Simulation summary

Calculations on F* on Mo(111) (3 F adatoms per cell (5.8 nm⁻²), the most weakly bound one in its preferred site while the rest remain adsorbed) with rev-vdW-DF2 (remark: metastable, as a structure with another adatom moved lies lower) yield a z(F) − z(top atoms of clean surface) of 1.36 Å, a shortest d(F–Mo) of 2.09 Å, a distance from F to its nearest F neighbor in the adlayer of 4.45 Å and a Bader charge of the fluorine atom of -0.71 e.
Calculations on an adsorbed F atom on NiAl(100) with Al termination (most favorable site, 1.5 F atoms nm⁻²) with rev-vdW-DF2 yield a z(F) − z(top atoms of clean surface) of 1.88 Å, a shortest d(F–Al) of 1.70 Å and a Bader charge of the fluorine atom of -0.89 e.